First-principles data

Within HSE06 hybrid DFT, Ti₅CrRh₄ (P4/mmm, No. 123) (remark: doubtful: it includes the strain energy of another functional's geometry) is found to have a ΔE_f of -0.69 eV per atom.
K₂NiBr₅ (I4mm, No. 107) was studied in PBEsol+DMFT, where its largest long-lived d-shell local moment in the paramagnetic state equals 1.039 μB and its largest unscreened (instantaneous) d-shell local moment equals 1.403 μB.